First-principles data

Mn3Sn2O2 (No. 166) by PBEsol -> mean atomic volume 14.4 A^3/atom
beta-molybdenum monoboride (No. 63), uniaxial [010] strain of +1.6%, laterally clamped by PBEsol (remark: doubtful: the k-mesh, or the interpolation on it, may be too coarse) -> electronic density of states near the Fermi level (within about 0.2 eV) 0.476 states/eV per atom, mean Fermi velocity ⟨vF⟩ 5.609 10⁵ m/s